Computed values

r2SCAN gives Sc₅Ru₄Cd (space group P4/mmm) a L* (CIELAB colour) of 72, a CIELAB red-green coordinate a* of -3, a b* of 3 and a C*ab of 5.